First-principles data

r²SCAN run on Cu6Pt(11-20) surface (#166) finished: γ_surf = 1.6 J m⁻²
r²SCAN run on alpha-ThSi2-type lanthanum digermanide(110) surface finished: γ_surf = 0.7 J m⁻²
r²SCAN run on Al7Be8CuSi8N24 (#1) finished: compression modulus = 221 GPa
r²SCAN+rVV10 run on Sn3GeTe4 (R3m) finished: enthalpy of formation = -0.2 eV atom⁻¹
r²SCAN+rVV10 run on HgGeSb2(112) surface (#122) finished: γ_surf = 0.5 J m⁻²
r²SCAN run on InGaTe3 (Cc) finished: high-frequency dielectric constant ε∞ (r2SCAN) = 9.61
r²SCAN+rVV10 run on NbZrTe4(100) surface (#12) finished: work function Φ = 4.8 eV
r²SCAN run on In6Ni3Ce (#59) finished: mass density = 8.38 g/cm³, E_compound − E_competing phases = 14 meV atom⁻¹, cohesive energy (E_coh) = 3.58 eV atom⁻¹, DOS at the Fermi level = 0.45 per eV per atom
r²SCAN run on Sn3Rh9Ho3Si2 (#189) (remark: 4f moments left out) finished: magnetization M = 0.0 Bohr magnetons per atom
r²SCAN+U run on Ni3O4 (#65) finished: enthalpy of formation = -1.1 eV atom⁻¹
r²SCAN run on NbTaN (#129) finished: mass density = 12.17 g/cm³, E_compound − E_competing phases = 225 meV atom⁻¹, cohesive energy (E_coh) = 7.21 eV atom⁻¹, DOS at the Fermi level = 0.51 per eV per atom
r²SCAN run on Zr6O2N (Pnnm), (112) surface finished: work function Φ = 3.3 eV
HSE run on NaMnCl4 (C2/c) finished: calculated minimum direct energy gap = 2.71 eV
r²SCAN run on Al4Ag4Y3 (#71), point defect v_Al^{0} finished: net magnetic moment of the vacancy supercell relative to the pristine supercell = 0.00 μB
r²SCAN run on PdLa (#63) finished: mass density = 7.96 g/cm³, E_compound − E_competing phases = -62 meV atom⁻¹, cohesive energy (E_coh) = 4.86 eV atom⁻¹, DOS at the Fermi level = 0.71 per eV per atom
r²SCAN run on HfPu6O12 (#148) finished: highest magnetic moment on any atom = 4.08 μB, Js = 1.17 T, magnitude of the spin polarization at the Fermi level = 100 %, lowest energy among non-FM spin configurations, referenced to FM = 11 meV per magnetic atom
r²SCAN run on LaCu3Ru4O12 (Im-3) finished: highest magnetic moment on any atom = 0.83 μB, Js = 0.22 T, magnitude of the spin polarization at the Fermi level = 100 %
r²SCAN+rVV10 run on Ga4K2O7(10-10) surface (#162) finished: γ_surf = 1.1 J m⁻²
r²SCAN run on Ir8Y3Ca (#160) finished: average volume per atom = 18 Å3/atom
r²SCAN run on Na3B5O8S (#14) finished: mass density = 2.41 g/cm³, E_compound − E_competing phases = 3 meV atom⁻¹, cohesive energy (E_coh) = 5.87 eV atom⁻¹
r²SCAN+rVV10 run on PbLa2HO (#129) finished: weighted surface energy of the Wulff shape = 0.97 J m⁻², flatness of the Wulff polyhedron = 1.088, elongation of the crystal's equilibrium form = 1, sphericity Ψ of the equilibrium particle shape = 0.94, 5 nm particle formation energy = -1.634 eV atom⁻¹
r²SCAN+rVV10 run on Ni4ZrAs2(211) surface (#136) finished: γ_surf = 1.8 J m⁻²
r²SCAN run on PrPdIn5 (P4/mmm) finished: compression modulus = 67 GPa
r²SCAN run on Sr3CaMn2O8 (P4mm) finished: highest magnetic moment on any atom = 2.41 μB, Js = 0.00 T, lowest energy among non-FM spin configurations, referenced to FM = -73 meV per magnetic atom